First-principles data

[r²SCAN] Hf3Zr3AlSb2 (P-62m): width of the energy range where the principal components of Re ε differ in sign = 0.00 eV, interband ε2 averaged over 800–2500 nm = 34